Calculated properties

Task: estimate the transition-state theory with Eckart tunneling on ωB97M-V//ωB97X-D3(BJ) result for the homogeneous gas reaction Al(C₂H₅)₃ + H → Al(CH₃CH)(C₂H₅)₂ + H₂ (abstraction by H).
Answer: log10 of the rate constant in cm³ molecule⁻¹ s⁻¹ (100 °C, high-pressure limit) -12.7, log10 of the rate constant in cm³ molecule⁻¹ s⁻¹ (200 °C, high-pressure limit) -12.2, log10 of the rate constant in cm³ molecule⁻¹ s⁻¹ (300 °C, high-pressure limit) -11.8 and log10 of the rate constant in cm³ molecule⁻¹ s⁻¹ (400 °C, high-pressure limit) -11.5

Q: What does DFT-r2SCAN give for an O atom (bonded to 3 In and 1 Ga; 3.92 Å from the defect) at an O vacancy with one H 4.1 Å away (charge -1; as H on metal; the missing O was bonded to 3 In and 1 Ga; the metals nearest to the vacant site are In at 1.6 Å, In at 1.7 Å, In at 2.5 Å, In at 3.3 Å and In at 3.4 Å) in amorphous In-Ga-Zn oxide (In:Ga:Zn = 4:1:1) (remark: not checked against measurements; a learned potential made the glass; it may ionize in a larger cell; metals trap two of the electrons, and in HSE06 such forms are almost never as stable as charge +1; without the cell's charged background, about 0.2 eV higher per unit of positive charge; with the core hole its sign may differ)?
A: The initial-state O 1s binding-energy shift (relative to its element's mean in the defect-free film) is 0.21 eV and the initial-state O 1s binding-energy shift (relative to the same atom without the defect) is 0.16 eV.

Task: estimate the DFT-HSE06 result for a Si dangling bond (backed by two Si and one O) with added NH2 near the interface of SiO2 on Si0.75Ge0.25(001) strained to Si (0.8 Å into the Si0.75Ge0.25 from interface 2) (remark: one site in one model; the site was built around H, so may be tight; a lower structure may be missing; its depth differs with its charge; not checked against measurements).
Answer: passivation reaction energy (negative if exothermic) exchanging atoms with N2 molecules and H2 molecules (Fermi level at mid-gap of Si0.75Ge0.25) -1.55 eV and passivation reaction energy (negative if exothermic) from NH3, releasing 1/2 H2 (Fermi level at mid-gap of Si0.75Ge0.25) -0.44 eV

Q: What does r2SCAN+rVV10//rev-vdW-DF2 give for Co(CO)₃(NO)* → Co(CO)₃* + NO* over CoSi(100) terminated by Co and Si, CH₃ precoverage 5.1 nm⁻² (surface cell area 1.17 nm²) (remark: the same calculation in rev-vdW-DF2 missed its lab check on clean surfaces' barriers; the surface itself rearranges; the layer rearranges into a higher form than its reference, and a lower one may exist; an adsorbed state may be short-lived; the barrier may be too high, as the path starts above the reactants' lowest state; the saddle has no imaginary mode on a rigid slab; the slab's lower magnetic state isn't used; further bonds break past the saddle)?
A: The activation barrier from the adsorbed reactant is 0.72 eV.

Q: What does HSE06 on r2SCAN geometries give for an O atom (bonded to 3 Ga; 2.75 Å from the defect) at an O vacancy (charge 0; the missing O was bonded to 3 Ga; nearest metals Ga at 1.5 Å, Ga at 1.8 Å, Ga at 2.4 Å, Ga at 2.9 Å and In at 3.6 Å) in amorphous In-Ga mixed oxide with a molar In-to-Ga ratio of 1:5 (remark: such values missed their lab check; a learned potential made the glass)?
A: The quadrupole coupling C_Q of ¹⁷O is 5.32 MHz.

Q: What does ωB97M-V//ωB97X-D3(BJ) give for the gas-phase protolysis MoCp2Cl2 + N2H4 → Mo(NH2NH)CpCl2 + CpH (remark: this method missed its lab check on activation energies; a far lower saddle may exist)?
A: The transition-state enthalpy at 298 K (relative to the separated reactants, triplet path, step 2 of 2) is 83.3 kJ/mol.

Q: What does rev-vdW-DF2 give for an ordered monolayer of the thiol C11H24OS (R-SH → RS* + ½ H2, R = 11-hydroxyundecyl) on clean Au(111) (3.92 molecules/nm², 2 per cell) (remark: without the metal adatoms that real thiolates bind; without the herringbone reconstruction)?
A: The number of gauche bonds in the tails is 0 per cell, the mean number of bonds to the surface is 2 per molecule and the mean bond length from the molecule's S to the surface's Au is 2.48 Å.

Q: What does r2SCAN+rVV10 give for the etch step *AsH + HCl(g) → Cl (on 1 In) + *AsH-H (HCl splitting its H-Cl bond; once the site has reacted with 1 HCl) on unpassivated In₀.₅Ga₀.₅As(110) surface (1.46 nm² surface cell) (remark: the alloy is an ordered stand-in)?
A: The As-H distance at the transition state (a bond that the reaction forms) is 1.77 Å, the Cl-H distance at the transition state (a bond that the reaction breaks) is 1.65 Å and the lower bound on the transition state's imaginary frequency is 528 cm-1.